PBEsol on HSE06 geometries run on zinc oxide (ZnO), Ag_Zn-V_O pair, charge 0, spin 1/2, about Cs symmetry, nucleus: Zn with 3 O at 1.93 to 1.94 Å, 2.79 Å from the atom with the most spin (remark: this charge is never the stable one) finished: quadrupole coupling eQVzz/h of ⁶⁷Zn = 38.7 MHz, net spin on the atom (in its Voronoi cell) = 0.095 electrons